We ran r²SCAN+SOC on Ga5P4Sb in #8 (remark: doubtful: it includes the strain energy of another functional's geometry) and found that its formation energy from the elements is -0.43 eV per atom.